Computed values

Formula; Symmetry; Case; Theory; Remark; Result
KCN5O2; Cc; -; DFT (r2SCAN); doubtful; directionally averaged hole effective mass (harmonic mean) 3.695 mₑ
Ba2CoHgO4; P2/m; -; LDA+U; -; "directionally averaged hole effective mass (harmonic mean) 1.268 mₑ; highest spin magnetic moment among all atomic sites 2.477 μB"
RbHg2ScTe4; I222, No. 23; -; DFT (LDA); -; directionally averaged hole effective mass (harmonic mean) 1.034 mₑ
Be2SnGePAs3; P1, No. 1; at 0.5 GPa; DFT-PBEsol; -; directionally averaged hole effective mass (harmonic mean) 0.195 mₑ
NiB2SiO6; R-3, No. 148; -; DFT-PBEsol; doubtful; directionally averaged hole effective mass (harmonic mean) 7.559 mₑ
PNS2Cl6; Immm, No. 71; -; DFT (LDA); -; directionally averaged hole effective mass (harmonic mean) 1.837 mₑ
SrBa2As2; P-3m1, No. 164; -; DFT (r2SCAN); -; "directionally averaged hole effective mass (harmonic mean) 0.424 mₑ; shear modulus (VRH average) 12.80 GPa; polycrystalline Young's modulus (Hill) 34.01 GPa; elastic stiffness coefficient c11 53.09 GPa; elastic stiffness coefficient c12 30.65 GPa"
Sr3Ga3Ge2NbO14; P321, No. 150; -; DFT-PBEsol; doubtful; directionally averaged hole effective mass (harmonic mean) 3.185 mₑ
Ag2MgGeS4; I-42m, No. 121; -; TASK; -; directionally averaged hole effective mass (harmonic mean) 3.295 mₑ
Zr2TiS6; P-31c, No. 163; -; rev-vdW-DF2; -; "directionally averaged hole effective mass (harmonic mean) 0.594 mₑ; energy difference ΔE with respect to the P-31m arrangement having 67% dissimilar-atom pairs -0.153 meV atom⁻¹"
C10H8BrN3O2; P21/m; -2% biaxial strain in the (001) plane; vdW-DF-cx; doubtful; directionally averaged hole effective mass (harmonic mean) 4.000 mₑ
Cd5MgSTe5; Pmm2, No. 25; -; DFT (r2SCAN); -; "directionally averaged hole effective mass (harmonic mean) 0.281 mₑ; median photon energy hν for optical transitions 4.891 eV"
beta-acetonitrile (C2H3N); -; -; rVV10; doubtful; directionally averaged hole effective mass (harmonic mean) 1.755 mₑ
SrCu2O2; I4_1/amd, No. 141; +1.5% axial strain in the [110] direction; DFT (r2SCAN); -; "directionally averaged hole effective mass (harmonic mean) 0.805 mₑ; strain energy 0.570 meV atom⁻¹; uniaxial tensile stress (negative in compression) 0.854 GPa"
NaAl2S3I; Cm, No. 8; -; DFT-PBEsol; doubtful; directionally averaged hole effective mass (harmonic mean) 0.725 mₑ
C10H8N6; P2_1, No. 4; -; DFT (LDA); -; directionally averaged hole effective mass (harmonic mean) 8.791 mₑ